DFT results

L12 MnPd3
functional: DFT-r2SCAN
net magnetization: 1.25 μB/atom